Relaxed structures from a DFT study of the aqueous cleavage of the Si-Si bond of SiF3-SiH3 (a cluster model of silicon) by NH2O⁻; 3 further explicit waters

They can include metastable forms and fragments. Learned potentials proposed many of the starting structures.

The reactants' complex (3 F, 11 H, 1 N, 4 O and 2 Si atoms, charge -1, singlet), relaxed in B3LYP-D4 in a continuum of water:
21
pbc="F F F"
F 1.339 0.013 2.339
Si 0.049 0.963 2.266
F -0.244 1.326 3.806
F 0.6 2.331 1.634
Si -1.901 0.165 1.267
O 1.078 -1.178 -1.237
N 1.746 0.029 -0.839
O -0.84 -0.563 -2.82
O -0.044 -2.236 0.848
O -0.09 1.935 -1.569
H -2.817 1.333 1.369
H -2.427 -0.932 2.107
H -1.719 -0.203 -0.144
H 2.125 -0.13 0.101
H -0.053 -0.816 -2.198
H 2.578 0.121 -1.433
H -0.498 -0.662 -3.72
H 0.412 -1.818 0.036
H 0.654 -2.317 1.512
H -0.58 1.299 -2.125
H 0.632 1.342 -1.198

The products' complex (3 F, 11 H, 1 N, 4 O and 2 Si atoms, charge -1, singlet), relaxed in B3LYP-D4 in a continuum of water:
21
pbc="F F F"
F -0.714 -0.208 -1.678
Si 0.405 0.879 -1.026
F 1.496 1.996 -0.355
F -0.527 2.129 -1.547
Si -1.924 2.365 2.006
O 0.182 0.298 0.542
N -0.57 -0.886 0.825
O 1.567 0.293 -2.079
O 1.78 -2.486 -2.394
O 0.815 -3.15 0.134
H -1.355 1.388 2.965
H -0.863 3.271 1.509
H -2.562 1.649 0.876
H 0.308 -2.326 0.414
H -0.769 -0.805 1.826
H 2.435 0.712 -1.978
H 1.721 -1.507 -2.355
H -2.955 3.174 2.706
H 1.457 -2.769 -1.508
H 1.545 -3.222 0.767
H -1.473 -0.796 0.348

An intermediate (3 F, 11 H, 1 N, 4 O and 2 Si atoms, charge -1, singlet), relaxed in B3LYP-D4 in a continuum of water:
21
pbc="F F F"
F 0.603 1.504 1.471
Si 0.277 1.226 -0.25
F -0.055 1.071 -1.952
F 1.153 2.585 -0.579
Si -2.002 1.369 0.291
O 1.999 -0.081 3.118
N 2.246 -1.049 2.099
O -0.159 -2.438 -1.336
O 1.129 -0.196 -0.263
O -1.639 -0.807 -3.148
H -2.928 1.129 -0.85
H -2.326 2.715 0.845
H -2.342 0.378 1.351
H 3.263 -1.169 2.063
H 1.864 -1.934 2.447
H -0.748 -2.013 -1.994
H 0.326 -1.676 -0.947
H 1.539 -0.503 0.601
H 1.476 0.607 2.652
H -2.551 -0.649 -2.86
H -1.126 -0.067 -2.759

An intermediate (3 F, 11 H, 1 N, 4 O and 2 Si atoms, charge -1, singlet), relaxed in B3LYP-D4 in a continuum of water:
21
pbc="F F F"
F 1.302 2.775 1.144
Si 1.597 1.359 0.361
F 3.188 1.817 0.024
F 2.108 0.174 1.374
Si 1.095 0.985 -1.908
O -0.604 -0.36 0.245
N -0.234 0.843 0.87
O -1.992 -1.773 2.037
O 0.931 -2.535 -0.007
O -2.817 -0.036 -1.178
H 1.394 -0.416 -2.305
H 1.955 1.865 -2.747
H -0.318 1.293 -2.243
H -0.329 0.741 1.892
H -0.908 1.576 0.608
H -1.464 -1.262 1.36
H -1.367 -2.42 2.397
H 0.441 -1.674 0.102
H 1.519 -2.386 -0.762
H -1.979 -0.161 -0.642
H -3.518 -0.406 -0.623

An intermediate (3 F, 11 H, 1 N, 4 O and 2 Si atoms, charge -1, singlet), relaxed in B3LYP-D4 in a continuum of water:
21
pbc="F F F"
F -0.757 3.05 -0.318
Si -0.388 1.507 0.285
F -0.387 2.003 1.924
F -0.277 0.821 -1.325
Si -2.693 0.865 0.392
O 1.489 -0.592 1.237
N 0.097 -0.408 1.026
O 2.262 -2.562 -0.583
O 1.347 1.756 0.262
O 0.116 -1.764 -2.236
H -3.507 1.69 1.341
H -2.931 -0.55 0.833
H -3.404 0.97 -0.921
H -0.212 -1.153 0.39
H -0.361 -0.57 1.929
H 3.123 -2.337 -0.97
H 2.107 -1.873 0.101
H 1.7 1.759 -0.639
H 1.827 0.296 0.918
H -0.031 -0.842 -1.947
H 0.882 -2.066 -1.699

An intermediate (3 F, 11 H, 1 N, 4 O and 2 Si atoms, charge -1, singlet), relaxed in B3LYP-D4 in a continuum of water:
21
pbc="F F F"
F 0.517 -2.994 -0.835
Si -0.452 -1.694 -0.219
F -1.435 -1.832 -1.634
F -1.49 -2.796 0.602
Si 1.082 -1.54 1.624
O 0.633 -0.491 -1.152
N -0.054 0.488 -1.869
O 1.132 2.771 -0.77
O -0.501 2.015 1.284
O -1.427 -0.287 0.299
H 2.524 -1.373 1.235
H 1.107 -2.759 2.504
H 0.86 -0.416 2.598
H -0.117 0.248 -2.868
H -1.008 0.575 -1.472
H 0.57 2.585 0.026
H 0.859 3.649 -1.076
H -0.858 1.14 0.96
H -0.011 1.797 2.091
H -2.366 -0.491 0.402
H 0.433 1.404 -1.73

An intermediate (3 F, 11 H, 1 N, 4 O and 2 Si atoms, charge -1, singlet), relaxed in B3LYP-D4 in a continuum of water:
21
pbc="F F F"
F -0.362 -0.984 -2.044
Si -1.341 0.326 -1.638
F -2.326 1.602 -1.144
F -2.624 -0.407 -2.344
Si -1.039 -1.144 3.759
O -1.086 0.05 0.035
N -0.223 -0.939 0.515
O 2.338 0.91 -2.446
O 2.359 0.008 0.129
O -0.376 1.325 -2.559
H -0.462 -2.218 4.679
H -2.503 -1.328 4.156
H -0.75 0.05 4.667
H -0.452 -1.056 1.579
H -0.375 -1.833 0.028
H 2.788 1.759 -2.578
H 1.377 1.108 -2.556
H 2.511 0.768 0.711
H 2.401 0.375 -0.792
H 0.779 -0.632 0.391
H -0.633 2.26 -2.548
